Task: estimate the DFT-r2SCAN result for RaSiCl6 [#166].
Answer: magnetization M 0.00 μ_B/atom

Task: estimate the r2SCAN+U result for strontium nickelate (SrNiO3) [#186].
Answer: magnetization M 0.00 μ_B/atom

Task: estimate the r2SCAN+rVV10 result for RbW2SbO8 [Cc].
Answer: magnetization M 0.00 μ_B/atom

Q: What does DFT-r2SCAN give for AcRu2In2B [#123]?
A: The magnetization M is 0.00 μ_B/atom.